Calculated properties

Calculations on gaseous CoCp (name: (cyclopentadienyl)cobalt) with ωB97M-V//ωB97X-D3(BJ) yield an energy change on structural relaxation of the cation after vertical ionization of -0.03 eV.

Calculations on the reaction GeH4(g) + Cl* → H* + GeH3Cl(g) (exchange with a surface group; the two bonds swap partners) at a surface Si atom on Cl-covered Si(111) (periodic surface cell, 1.15 nm²) with RPBE//r2SCAN+rVV10 (remark: not checked against measurements) yield an E_a (relative to the adsorbed state) of 2.64 eV, an energy of the transition state above the separated reactants of 2.71 eV, a reverse reaction barrier relative to the adsorbed product state of 2.68 eV and an E_a,overall incl. desorption (largest energy increase from any state to a later one) of 2.71 eV.

With LAK on r2SCAN geometries, we obtain for a Ga atom (bonded to 4 O; 3.55 Å from the defect) at an O vacancy holding one H (charge +1; as H on metal; the missing O was bonded to 1 In and 2 Ga; nearest metals Zn at 2.0 Å, In at 2.3 Å, Ga at 2.7 Å, Ga at 3.1 Å and Ga at 3.4 Å) in amorphous multicomponent oxide with In, Ga and Zn cations in a mole ratio of 1:4:1 (remark: such values missed their lab check; a learned potential made the glass; includes a lasting rearrangement of the glass) a quadrupole interaction constant C_Q of the ⁷¹Ga nucleus of 15.8 MHz.

Calculations on a MgO/BeO superlattice (rock salt, (001) orientation) (period of 2 + 2 cation planes, relaxed to zero stress, P4/nmm symmetry, axes a_pc ≤ b_pc) with r2SCAN+rVV10 (remark: not checked against measurements; the rock-salt cell is probably only metastable; the structure is a saddle, not a minimum) yield a length of lattice vector a of 4.054 angstrom, a b-axis lattice constant of 4.054 angstrom, a unit-cell edge length c of 3.773 angstrom and a volume per formula unit of 15.50 Å³.

Calculations on an In atom (bonded to 6 O; 2.88 Å from the defect) at interstitial H (charge +1; as a hydroxyl; nearest metals Zn at 2.4 Å, Zn at 2.6 Å, In at 2.7 Å, In at 2.9 Å and Zn at 3.0 Å) in amorphous In-Ga-Zn oxide (In:Ga:Zn = 5:1:6) with DFT-r2SCAN (remark: not checked against measurements; a learned potential made the glass; without the cell's charged background, about 0.2 eV higher per unit of positive charge; with the core hole its sign may differ) yield an initial-state contribution to the In 1s binding energy shift from the average over In atoms in the defect-free film of -0.30 eV and an initial-state In 1s core-level binding energy shift relative to the same atom in the defect-free structure of 0.32 eV.

Calculations on AlH(CH3)* → Al(CH3)* + H* on Al/Rh-terminated RhAl(110) with harmonic transition-state theory on r2SCAN+rVV10//rev-vdW-DF2 (remark: the same calculation in rev-vdW-DF2 missed its lab check on barriers) yield a log10(k_rev/s⁻¹) at 300 °C, per site at unit coverages of 12.4.

With B2GP-PLYP-D3(BJ)//ωB97X-D3(BJ), we obtain for the gas-phase dissociative ionization e⁻ + RuEt → Ru + C2H5⁺ + 2 e⁻ (remark: not checked against measurements; a species has a lower, rearranged form; an atom's spin-orbit lowering may be too small) a thermochemical threshold at 0 K of 10.18 eV.

Calculations on H interstitial near the interface of SiO2 and Si0.75Ge0.25(110) strained to Si (Si0.75Ge0.25, 8.5 Å from interface 2, bonding to Si: 2 at charge +1, 1 at charge -1) with DFT-HSE06 (remark: one site in one model) yield a total spin moment in charge state 0 of 1 μ_B, a distance from the H atom to its nearest bonded neighbor, Si, in the 0 charge state of 1.593 angstrom, an IAO partial charge on H (charge state 0) of -0.12 e and a maximum on-site spin moment from Hirshfeld partitioning, on Ge, charge state 0 of 0.22 μ_B.

Calculations on Ge–Ge bond scission by aqueous OH⁻ in Ge(GeH3)(SiH3)(OH)-GeH3 (SiGe cluster model) (1 M etchant, 3 more waters treated explicitly, associative channel) with ωB97M-V/SMD//B3LYP-D4 (remark: this method missed its lab check) yield a relative Gibbs energy of the pre-reactive complex (25 °C, separated reactants as zero) of 14.0 kJ/mol, a free energy of TS1 (Ge–O formation with H transfer) relative to the isolated reactants at 25 °C of 32.5 kJ/mol, a free energy of intermediate 1 (adduct) at 25 °C with respect to the separated reactants of 30.8 kJ/mol, a Gibbs free energy ΔG at 25 °C of the second transition state, in which the Ge–Ge bond breaks, referenced to infinitely separated reactants of 69.8 kJ/mol, a relative Gibbs energy ΔG of INT2 (bond cleaved, incoming group bound to the central atom, 25 °C, separated reactants as zero) of 53.8 kJ/mol and a Gibbs free energy of TS3 (H transfer) relative to the separated reactants at 25 °C of 83.2 kJ/mol.

With r2SCAN+rVV10, we obtain for the reaction O-H* + Hf(MeCp)2Me2 → O-Hf(MeCp)2Me* + CH4 (Hf(MeCp)2Me2 = dimethylbis(methylcyclopentadienyl)hafnium) on a-Ta2O5 (4.7 OH/nm²) (simulation cell cross-section 1.27 nm²) (remark: not checked against measurements; one patch of a glass that a learned potential made; the slab has a lower form) a reaction energy to the adsorbed products, relative to the separated reactants of -3.24 eV, an E(separated products) − E(separated reactants) of -2.98 eV and a desorption energy of the gaseous by-product of 0.25 eV.

With DFT-r2SCAN, we obtain for an unsupported (110) film with a thickness of 1.71 nm, made of NiSi2 [Fm-3m] (at 300 K, for charge transport in the [1-10] direction in a slab of 9 atomic planes) (remark: not checked against measurements) a G_ball/W (ΔE_F = -0.2 eV) of 7.77 G₀/nm, a G_ball/W (ΔE_F = -0.1 eV) of 8.08 G₀/nm, a G_ball/W (ΔE_F = +0.1 eV) of 9.55 G₀/nm and a G_ball/W (ΔE_F = +0.2 eV) of 10.5 G₀/nm.

Calculations on the Zr + Mo system (two neutral atoms in free space) (unrestricted formalism, lowest electronic state obtained) with scalar-relativistic r2SCAN yield a ⟨S²⟩ value at R = 1.3 Å of 0.00, a ⟨S²⟩ value at R = 1.4 Å of 0.00, a ⟨S²⟩ value at R = 1.5 Å of 0.00, a ⟨S²⟩ value at R = 1.6 Å of 0.00, a ⟨S²⟩ value at R = 1.8 Å of 2.01 and a ⟨S²⟩ value at R = 2 Å of 2.33.